Simulation summary

formula & case & functional & remark & result \\
\hline
pristine Ru(0001) & reaction Ru(tmm)(CO)3 → C7H5O3Ru* + H* (by C-H scission; Ru(tmm)(CO)3 = tricarbonyl(trimethylenemethane)ruthenium) at a full inhibitor layer of octylphosphonic acid (bound by OctPO3H2 → PC8H18O3* + ½ H2; 5.7 per nm²), less one molecule per cell,, 1.57 nm² periodic slab, gas held at 10 Pa & transition-state theory on r²SCAN+rVV10 & not checked against measurements; from a constrained structure, not a true saddle; the final products' energy is unknown; the reference layer relaxed to a lower form; with estimated vibrations & log10(r_net / s⁻¹) per site at 150 °C, competing reactions neglected -34.8; log10(r_net / s⁻¹) per site at 250 °C, competing reactions neglected -28.4; log10(r_net / s⁻¹) per site at 350 °C, competing reactions neglected -24.0 \\
a-HfO2 with a surface OH coverage of 6.7 per nm² & reaction Hf(NEtMe)4 → HfC12H32N4(H)* (in which the surface's O-H bond parts, with what it took from the surface in brackets; Hf(NEtMe)4 = tetrakis(ethylmethylamido)hafnium) at a full inhibitor layer of (dimethylamino)trimethylsilane (bound by SiMe3(NMe2) + H* → SiC3H9* + C2H7N; 2.5 per nm²), less one molecule per cell,, 1.19 nm² periodic slab, gas held at 10 Pa & transition-state theory on r²SCAN+rVV10 & not checked against measurements; a product has no bond to the surface, and might desorb; crowded by its periodic images; one patch of a glass that a learned potential made; the product can fall back, so it assumes a further step that takes 1 s; with estimated vibrations & log10(r_net / s⁻¹) per site at 150 °C, competing reactions neglected -7.8; log10(r_net / s⁻¹) per site at 250 °C, competing reactions neglected -9.8; log10(r_net / s⁻¹) per site at 350 °C, competing reactions neglected -11.2 \\
clean TiN (100) facet & reaction CoCp2 → C10H9Co* + H* (by C-H scission, with the H going to the surface's N; CoCp2 = bis(cyclopentadienyl)cobalt), 1.16 nm² periodic slab, gas held at 10 Pa & transition-state theory on optB88-vdW//r²SCAN+rVV10 & r2SCAN+rVV10 missed its lab check on sticking probabilities; the product can fall back, so it assumes a further step that takes 1 s; with estimated vibrations & log10(r_net / s⁻¹) per site at 150 °C, competing reactions neglected -14.3; log10(r_net / s⁻¹) per site at 250 °C, competing reactions neglected -14.1; log10(r_net / s⁻¹) per site at 350 °C, competing reactions neglected -14.0; log10(r_net / s⁻¹) per site at 450 °C, competing reactions neglected -13.9 \\
Si(100)-(2×1), with one H on each dimer atom & reaction Ru(acac)2(CO)2 → RuC12H14O6* (in which the surface's Si-Si bond parts; Ru(acac)2(CO)2 = bis(acetylacetonato)dicarbonylruthenium), 2.36 nm² cell, gas at 10 Pa & transition-state theory on rev-vdW-DF2//r²SCAN+rVV10 & this method missed its lab check on sticking probabilities; with estimated vibrations & log10(r_net / s⁻¹) per site at 150 °C, competing reactions neglected -21.6; log10(r_net / s⁻¹) per site at 250 °C, competing reactions neglected -17.8; log10(r_net / s⁻¹) per site at 350 °C, competing reactions neglected -15.3; log10(r_net / s⁻¹) per site at 450 °C, competing reactions neglected -14.1 \\
bare C54-phase TiSi2(001) & reaction [C2H5O]* + MoCl5 → Cl* + [C2H5O]MoCl4 at a full inhibitor layer of ethanol (bound by EtOH → C2H5O* + H*; 5.1 per nm²), 1.57 nm² periodic slab, gas held at 10 Pa & transition-state theory on optB88-vdW//r²SCAN+rVV10 & not checked against measurements; an unconfirmed saddle; the adsorbed precursor is ionized, so this holds only at about one per cell; the separated products may be too high; the slab has a lower form; with estimated vibrations & log10(r_net / s⁻¹) per site at 250 °C, competing reactions neglected 2.4; log10(r_net / s⁻¹) per site at 400 °C, competing reactions neglected 1.5; log10(r_net / s⁻¹) per site at 550 °C, competing reactions neglected 0.8 \\
pristine Cu(111) & reaction [C4H9S]* + HfCp(OMe)3 → OMe* + [C4H9S]Hf(C5H5)(OMe)2 (HfCp(OMe)3 = (cyclopentadienyl)trimethoxohafnium) at a full inhibitor layer of butanethiol (bound by BuSH → C4H9S* + ½ H2; 6.1 per nm²), 1.48 nm² periodic slab, gas held at 10 Pa & transition-state theory on rev-vdW-DF2//r²SCAN+rVV10 & not checked against measurements; a surface atom is drawn up, over an unknown barrier; an inhibitor lifts off the surface, over an unknown barrier; from a constrained structure, not a true saddle; the final products' energy is unknown; with estimated vibrations & log10(r_net / s⁻¹) per site at 150 °C, competing reactions neglected -44.7; log10(r_net / s⁻¹) per site at 250 °C, competing reactions neglected -36.9; log10(r_net / s⁻¹) per site at 350 °C, competing reactions neglected -31.6 \\
amorphous Si2N2O with 1.7 NH2, 3.4 OH and 3.4 NH per nm² & reaction N-H* + Hf(OtBu)4 → N-Hf(OtBu)3* + tBuOH (Hf(OtBu)4 = tetrakis(tert-butoxo)hafnium), 1.18 nm² cell, gas at 10 Pa & transition-state theory on rev-vdW-DF2//r²SCAN+rVV10 & this method missed its lab check on sticking probabilities; a lower, reacted state exists; crowded by its periodic images; its edge-sharing tetrahedra may be unusually reactive; one patch of a glass that a learned potential made; the slab has a lower form; with estimated vibrations & log10(r_net / s⁻¹) per site at 150 °C, competing reactions neglected -1.5; log10(r_net / s⁻¹) per site at 250 °C, competing reactions neglected -2.4; log10(r_net / s⁻¹) per site at 350 °C, competing reactions neglected -2.9; log10(r_net / s⁻¹) per site at 450 °C, competing reactions neglected -3.4 \\
bare cubic TaN(100), distorted & reaction HfCp(OMe)3 → Hf(C5H5)(OMe)2* + OMe* (HfCp(OMe)3 = (cyclopentadienyl)trimethoxohafnium), 1.54 nm² periodic slab, gas held at 10 Pa & transition-state theory on r²SCAN+rVV10 & this method missed its lab check on sticking probabilities; a structure isn't fully relaxed; the ideal slab's distortion is peculiar to this cell; the product can fall back, so it assumes a further step that takes 1 s; with estimated vibrations & log10(r_net / s⁻¹) per site at 150 °C, competing reactions neglected -11.0; log10(r_net / s⁻¹) per site at 250 °C, competing reactions neglected -9.0; log10(r_net / s⁻¹) per site at 350 °C, competing reactions neglected -7.7; log10(r_net / s⁻¹) per site at 450 °C, competing reactions neglected -6.7 \\
hydroxylated monoclinic ZrO2 (-111) surface, 4.5 bridging OH/nm², with the reaction product of O-H* + MoOF4 → O-MoOF3* + HF & reaction MoOF3* + H2 → MoHF3(OH)*, 1.33 nm² periodic slab, gas held at 10 Pa & transition-state theory on HSE06-D3(BJ)//r²SCAN+rVV10 & not checked against measurements; includes a rearrangement of the surface; the product can fall back, so it assumes a further step that takes 1 s; with estimated vibrations & log10(r_net / s⁻¹) per site at 150 °C, competing reactions neglected -13.8; log10(r_net / s⁻¹) per site at 250 °C, competing reactions neglected -12.7; log10(r_net / s⁻¹) per site at 350 °C, competing reactions neglected -12.5; log10(r_net / s⁻¹) per site at 450 °C, competing reactions neglected -12.4 \\
β-Si3N4(0001) with 6.0 OH and 6.0 NH per nm² & reaction O-H* + Ru(C6H6)(chd) → O-Ru(C6H6)(chd·H)* (Ru(C6H6)(chd) = (benzene)(1,3-cyclohexadiene)ruthenium), 1.50 nm² cell, gas at 10 Pa & transition-state theory on optB88-vdW//r²SCAN+rVV10 & r2SCAN+rVV10 missed its lab check on sticking probabilities; a lower path may exist; the product can fall back, so it assumes a further step that takes 1 s; the saddle may be that of another motion; the slab has a lower form & log10(r_net / s⁻¹) per site at 150 °C, competing reactions neglected -12.6; log10(r_net / s⁻¹) per site at 250 °C, competing reactions neglected -13.1; log10(r_net / s⁻¹) per site at 350 °C, competing reactions neglected -13.4; log10(r_net / s⁻¹) per site at 450 °C, competing reactions neglected -13.6 \\
amorphous SiO2 with 4.1 OH per nm², carrying the product of O-H* + Mo(MeCp)(CO)2(NO) → O-Mo(CO)2(NO)* + MeCpH & reaction Mo(CO)2(NO)* + H2 → Mo(CO)(NO)(H2)* + CO, 1.45 nm² periodic slab, gas held at 10 Pa & transition-state theory on rev-vdW-DF2//r²SCAN+rVV10 & not checked against measurements; one patch of a glass that a learned potential made; the saddle may be that of another motion; the slab has a lower form & log10(r_net / s⁻¹) per site at 150 °C, competing reactions neglected -14.1; log10(r_net / s⁻¹) per site at 250 °C, competing reactions neglected -10.7; log10(r_net / s⁻¹) per site at 350 °C, competing reactions neglected -8.5; log10(r_net / s⁻¹) per site at 450 °C, competing reactions neglected -6.8 \\
pristine Ta(110) & reaction Ru(tmm)(CO)3 → C7H5O3Ru* + H* (by C-H scission; Ru(tmm)(CO)3 = tricarbonyl(trimethylenemethane)ruthenium), 1.23 nm² periodic slab, gas held at 10 Pa & transition-state theory on optB88-vdW//r²SCAN+rVV10 & r2SCAN+rVV10 missed its lab check on sticking probabilities; the adsorbed molecule has a nearly broken bond & log10(r_net / s⁻¹) per site at 150 °C, competing reactions neglected 4.2; log10(r_net / s⁻¹) per site at 250 °C, competing reactions neglected 4.2; log10(r_net / s⁻¹) per site at 350 °C, competing reactions neglected 4.1; log10(r_net / s⁻¹) per site at 450 °C, competing reactions neglected 4.1 \\
clean (010) surface of orthorhombic NiSi (Pnma, b < a and b < c) & reaction [C4H9S]* + Hf(NMe2)4 → NMe2* + [C4H9S]Hf(NMe2)3 (Hf(NMe2)4 = tetrakis(dimethylamido)hafnium) at a full inhibitor layer of butanethiol (bound by BuSH → C4H9S* + H*; 4.4 per nm²), 1.13 nm² periodic slab, gas held at 10 Pa & transition-state theory on r²SCAN+rVV10 & not checked against measurements; crowded by its periodic images; from a constrained structure, not a true saddle; the final products' energy is unknown; the slab has a lower form; with estimated vibrations & log10(r_net / s⁻¹) per site at 150 °C, competing reactions neglected -48.2; log10(r_net / s⁻¹) per site at 250 °C, competing reactions neglected -40.3; log10(r_net / s⁻¹) per site at 350 °C, competing reactions neglected -35.0 \\
bare Mo(110) & reaction MoF6 → MoF4* + F* + F* at a full inhibitor layer of ethanol (bound by EtOH → C2H5O* + ½ H2; 5.9 per nm²), less one molecule per cell,, 1.54 nm² cell, gas at 10 Pa & transition-state theory on optB88-vdW//r²SCAN+rVV10 & not checked against measurements; the inhibitors move aside, over an unknown barrier; the product can fall back, so it assumes a further step that takes 1 s; the reference layer relaxed to a lower form; with estimated vibrations & log10(r_net / s⁻¹) per site at 250 °C, competing reactions neglected 0.6; log10(r_net / s⁻¹) per site at 400 °C, competing reactions neglected 0.5; log10(r_net / s⁻¹) per site at 550 °C, competing reactions neglected 0.4 \\
ZnO(0001) (wurtzite, hydroxylated, bridging OH 5.6/nm²) & reaction O-H* + MoF6 → O-MoF5* + HF (with that O pulled off the surface in the product's settled form), 1.08 nm² periodic slab, gas held at 10 Pa & transition-state theory on optB88-vdW//r²SCAN+rVV10 & r2SCAN+rVV10 missed its lab check on sticking probabilities; includes a rearrangement of the surface; the polar slab has an unscreened field; the saddle may be that of another motion & log10(r_net / s⁻¹) per site at 150 °C, competing reactions neglected 4.0; log10(r_net / s⁻¹) per site at 250 °C, competing reactions neglected 4.2; log10(r_net / s⁻¹) per site at 350 °C, competing reactions neglected 4.2; log10(r_net / s⁻¹) per site at 450 °C, competing reactions neglected 4.1 \\
amorphous Al2O3 with 7.2 OH per nm², carrying the product of O-H* + MoOF4 → O-MoOF3* + HF & reaction MoOF3* + H2 → MoHOF2* + HF, 1.11 nm² cell, gas at 10 Pa & transition-state theory on HSE06-D3(BJ)//r²SCAN+rVV10 & not checked against measurements; a lower path may exist; one patch of a glass that a learned potential made; the slab has a lower form & log10(r_net / s⁻¹) per site at 150 °C, competing reactions neglected -12.5; log10(r_net / s⁻¹) per site at 250 °C, competing reactions neglected -9.7; log10(r_net / s⁻¹) per site at 350 °C, competing reactions neglected -7.7; log10(r_net / s⁻¹) per site at 450 °C, competing reactions neglected -6.3 \\
Si0.5Ge0.5(100) surface with each dimer's Si bearing OH and its Ge bearing H, on alternate sides of the dimer row & reaction O-[C3H9Si]* + Hf(NMe2)4 → O-Hf(NMe2)3* + [C3H9Si]NMe2 (Hf(NMe2)4 = tetrakis(dimethylamido)hafnium) at a full inhibitor layer of (dimethylamino)trimethylsilane (bound by SiMe3(NMe2) + H* → SiC3H9* + C2H7N; 3.3 per nm²), 1.22 nm² periodic slab, gas held at 10 Pa & transition-state theory on r²SCAN+rVV10 & not checked against measurements; from a constrained structure, not a true saddle; one random arrangement of the alloy; the final products' energy is unknown; with estimated vibrations & log10(r_net / s⁻¹) per site at 150 °C, competing reactions neglected -38.7; log10(r_net / s⁻¹) per site at 250 °C, competing reactions neglected -32.6; log10(r_net / s⁻¹) per site at 350 °C, competing reactions neglected -28.4 \\
clean NiAl (110) facet & reaction [C4H9S]* + MoO2Cl2 → Cl* + [C4H9S]MoO2Cl at a full inhibitor layer of butanethiol (bound by BuSH → C4H9S* + ½ H2; 6.5 per nm²), less one molecule per cell,, 0.92 nm² periodic slab, gas held at 10 Pa & transition-state theory on optB88-vdW//r²SCAN+rVV10 & not checked against measurements; from a constrained structure, not a true saddle; the adsorbed precursor is ionized, so this holds only at about one per cell; the products lie above the transition state; the reference layer relaxed to a lower form; the top may be a constrained point on the way into the layer; with estimated vibrations & log10(r_net / s⁻¹) per site at 250 °C, competing reactions neglected 4.1; log10(r_net / s⁻¹) per site at 400 °C, competing reactions neglected 4.1; log10(r_net / s⁻¹) per site at 550 °C, competing reactions neglected 3.7 \\
pristine W(110) & reaction HfCp(NMe2)3 → C11H22HfN3* + H* (by C-H scission; HfCp(NMe2)3 = (cyclopentadienyl)tris(dimethylamido)hafnium) at a full inhibitor layer of benzenethiol (bound by PhSH → C6H5S* + ½ H2; 2.0 per nm²), less one molecule per cell,, 1.48 nm² periodic slab, gas held at 10 Pa & transition-state theory on rev-vdW-DF2//r²SCAN+rVV10 & not checked against measurements; with estimated vibrations & log10(r_net / s⁻¹) per site at 150 °C, competing reactions neglected 4.1; log10(r_net / s⁻¹) per site at 250 °C, competing reactions neglected 4.1; log10(r_net / s⁻¹) per site at 350 °C, competing reactions neglected 4.0 \\
amorphous Ta2O5 with 4.7 OH per nm², carrying the product of O-H* + Ru(EtCp)(dmpd) → O-Ru(EtCp)* + Hdmpd & reaction Ru(EtCp)* + H2 → RuH* + EtCpH, 1.27 nm² cell, gas at 10 Pa & transition-state theory on HSE06-D3(BJ)//r²SCAN+rVV10 & not checked against measurements; a bond of the adsorbed molecule is much longer than in the gas; a structure isn't fully relaxed; from a constrained structure, not a true saddle; one patch of a glass that a learned potential made; the precursor's own reaction is doubtful; the slab has a lower form; with estimated vibrations & log10(r_net / s⁻¹) per site at 150 °C, competing reactions neglected -39.0; log10(r_net / s⁻¹) per site at 250 °C, competing reactions neglected -30.1; log10(r_net / s⁻¹) per site at 350 °C, competing reactions neglected -24.1; log10(r_net / s⁻¹) per site at 450 °C, competing reactions neglected -19.7 \\
wurtzite CoO(0001) with 5.7 bridging OH per nm² (a model of cobalt's native oxide) & reaction Ru(tmm)(CO)3 → C7H5O3Ru* + H* (by C-H scission, and then H2O leaves to the gas; Ru(tmm)(CO)3 = tricarbonyl(trimethylenemethane)ruthenium) at a full inhibitor layer of aniline (bound by aniline + OH* → C6H6N* + H2O; 3.6 per nm²), less one molecule per cell,, 1.40 nm² cell, gas at 10 Pa & transition-state theory on optB88-vdW//r²SCAN+rVV10 & not checked against measurements; an unconfirmed saddle; other bonds change too; this method nearly closes the oxide's gap; with estimated vibrations & log10(r_net / s⁻¹) per site at 150 °C, competing reactions neglected -6.7; log10(r_net / s⁻¹) per site at 250 °C, competing reactions neglected -5.1; log10(r_net / s⁻¹) per site at 350 °C, competing reactions neglected -4.4 \\